Simulation summary

compound, space group, system, functional, remark, result
atomic H adsorbed on Al/Co-terminated CoAl(110) precovered with 4.4 AlCl per nm², -, simulation cell of 0.91 nm² in the surface plane, optB88-vdW//rev-vdW-DF2, the same calculation in rev-vdW-DF2 missed its lab check on clean surfaces, E_form (ref. H2(g)) -0.60 eV; ΔΔE_ads vs. clean surface (positive = weaker binding) 0.08 eV
rhombohedral lanthanum aluminum oxide, -, "manganese-for-aluminum substitution, ground-state configuration in each charge state", HSE06, "rough, as the host's stress is far from linear; the supercell may bias an open shell's anisotropy; not checked against measurements", "minimum eigenvalue of the elastic dipole tensor P(q = -1), electron chemical potential at the VBM (positive for a defect that expands the host) 15.3 eV; second-largest principal value of the elastic dipole tensor Pij at q = -1 with the Fermi level at the valence band edge (positive sign for expansion) 17.8 eV; highest principal component of the elastic dipole tensor, P_max (charge state -1, Fermi level at the valence band maximum, positive for expansion of the host) 17.8 eV"
amorphous phase of In-Ga-Zn-O with 4:2:3 cation stoichiometry, -, "O atom (neighbours Ga at 1.94 Å (which has 3 O), Zn at 2.03 Å (4 O), In at 2.19 Å (5 O), In at 2.25 Å (6 O); 3.37 Å from the defect) at an O vacancy holding one H (charge -1; as H on metal; the missing O was bonded to 1 In, 1 Ga and 2 Zn; nearest metals Zn at 1.6 Å, Ga at 1.7 Å, Zn at 2.0 Å, In at 2.6 Å and Zn at 3.2 Å)", r²SCAN, "such values missed their lab check; a learned potential made the glass; it may ionize in a larger cell; metals trap two of the electrons, and in HSE06 such forms are almost never as stable as charge +1; the sign means little, as η is near 1", electric quadrupole coupling constant C_Q of the O-17 nucleus 1.95 MHz; quadrupole asymmetry parameter η 0.96
amorphous phase of In-Ga-Zn-O with 2:1:2 cation stoichiometry, -, "In atom (bonded to 5 O; to 6 O without the defect; 2.13 Å from the defect) at an O vacancy (charge 0; the missing O was bonded to 3 In and 1 Zn; nearest metals In at 1.7 Å, Zn at 1.8 Å, In at 2.1 Å, In at 2.6 Å and Zn at 3.5 Å)", r²SCAN, "such values missed their lab check, which had only other elements; a learned potential made the glass", C_Q (e²qQ/h) of ¹¹⁵In 201 MHz; quadrupole asymmetry parameter η 0.36
S penetration into Nb(110), -, "1.6 sulfur atoms nm⁻², surface to subsurface (depth ≤ 2.15 Å), most stable site in each region", BEEF-vdW on rescaled rev-vdW-DF2 geometries, not checked against measurements, overall activation barrier Ea (not ZPE-corrected) 2.86 eV
oxygen interstitial near the heterointerface of an amorphous ZrO2 film on amorphous Al2O3, -, "2.7 Å into the amorphous Al2O3 from interface 1, bonded to 1 Al + 1 O at charge +2, bonded to 2 Al + 1 Zr at charge -2, Fermi level at the VBM of amorphous ZrO2, against O2 molecules", HSE06, one site in one model; not converged with the cell's size; its depth differs with its charge; not checked against measurements, "formation energy, charge state -1 2.91 eV"
α-cristobalite SiO2(101) with a single-silanol surface concentration of 4.9 × 10¹⁴ cm⁻², -, "reaction O-WF5* + H2S → O-WF4(SH)* + HF (co-reactant's ligand exchange; following O-H* + WF6 → O-WF5* + HF; the grafted W is bonded to one O of the surface), periodic cell with a 1.63 nm² cross section", transition-state theory on HSE06-D3(BJ)//r2SCAN+rVV10, r2SCAN+rVV10 missed its lab check on barriers; a higher saddle may lie on the way, log10(r/s⁻¹) per free site from the gas at 1 Torr and 100 °C -9.3; log10(r/s⁻¹) per free site from the gas at 1 Torr and 200 °C -7.4; log10(r/s⁻¹) per free site from the gas at 1 Torr and 300 °C -6.2; log10(r/s⁻¹) per free site from the gas at 1 Torr and 400 °C -5.3; log10(k/s⁻¹) from the adsorbed state at 100 °C -4.7; log10(k/s⁻¹) from the adsorbed state at 200 °C -1.8
parallel bilayer of H-WTe2 on GaS midway between AbbA BcB and AbbA CaC stacking, -, "stacking listed bottom to top, anions in uppercase, layers strained to a common in-plane lattice constant", HSE06-D3(BJ) on r2SCAN+rVV10 geometries, "not checked against measurements; sensitive to the layer spacing, which this method didn't relax", energy relative to AbbA BcB stacking 16.32 meV per unit cell
short-circuited V(001)/KNbO3(001)/V(001) capacitor with a tetragonal P4mm film, -, "16 cation planes thick, ending in NbO2 below and KO above, bcc V strained to fit the film, abrupt single-domain model, polarized away from the top interface", r2SCAN+rVV10, not checked against measurements, bulk value of the average out-of-plane cation–anion polar shift 0.14 angstrom
gallium(III) nitride, -, "manganese–magnesium defect pair (Mn_Ga–Mg_Ga), charge 0, spin 3/2, about Cs symmetry, nucleus: Mn with 4 N at 1.81 to 1.94 Å, part of the defect and with the most spin", DD-PBE0 on HSE06 geometries, "transition-metal guests' couplings missed their lab check; the orbital term is left out, and may be large", ⁵⁵Mn Fermi contact parameter -89.8 MHz; axial hyperfine constant b(⁵⁵Mn) (A∥ = A_iso + 2b) -39.5 MHz
polar orthorhombic (Pca21) HfO2 with N on 3.12% of the anion sites and compensating vacancies on 1.56% of the O sites, -, "(001) orientation, 0% equibiaxial strain, Hf32O61N2 simulation cell, homogeneous P reversal via Pbcm, O traversing the metal-ion planes", r2SCAN+rVV10, not checked against measurements, "energy barrier to polarisation reversal, ΔEb 184.3 meV per formula unit; end-point energy difference of the switching path (final minus initial) at fixed dopant arrangement 22.0 meV per formula unit; spontaneous polarisation along c, taken as half the switched charge 67.6 μC cm⁻²"
the reaction Ru(EtCp)2* → Ru(cyclo[C(CHCH3)CHCHCHCH])(EtCp)* + H* on Al-terminated RuAl(100) precovered with 6.2 CH3 per nm², -, 1.61 nm² cell, r2SCAN+rVV10//rev-vdW-DF2, the same calculation in rev-vdW-DF2 missed its lab check on clean surfaces' barriers; it binds differently on the clean surface, "transition-state energy relative to that on the clean surface, both referenced to the gas phase 0.47 eV"
"Br-adsorbed Pd(111) (θ = 11.4 Br/nm², initially adsorbate-free surface)", -, "removal of one surface atom as PdBr2(g), lateral cell area of 0.79 nm²", RPBE//r2SCAN+rVV10, "not checked against measurements; a rebuilt layer, which a real surface needn't reach; an upper bound; its electronic state is in doubt; r2SCAN+rVV10's magnetism here may be an artefact", "removal energy of the most easily removed site found, with surface species providing any ligands 1.34 eV"
polar orthorhombic (Pca21) ZrO2 with Ce on 6.25% of the cation sites, -, "in-plane lattice fixed to the polar phase's (111) plane at +1% biaxial strain, most stable orientation of this phase, one Zr30Ce2O64 special quasirandom structure", r2SCAN+rVV10, not checked against measurements, energy above the polar Pca2_1 film 0.0 meV per formula unit
MoC, P-6m2, "dissolved Mn, rich limits set by the pure elements or spontaneous vacancies, ignoring other compounds", optB86b-vdW on r2SCAN geometries, not checked against measurements, "Q_int (equilibrium, Mo-rich, from the most stable site) 6.21 eV; Q_int (equilibrium, C-rich, from the most stable site) 6.66 eV"
unsupported 5-cation-layer Hf0.5Zr0.5O2 (111) slab cleaved from the centrosymmetric orthorhombic Pbcn phase, -, "hkl for a, b, c = 4.9, 5.7, 5.2 Å, Hf and Zr on alternating planes, lateral lattice relaxed, per-area values on the as-cut area, no adsorbates", LDA on r2SCAN+rVV10 geometries, not checked against measurements, E(parent bulk) − E(monoclinic P21/c bulk) 194.4 meV per cation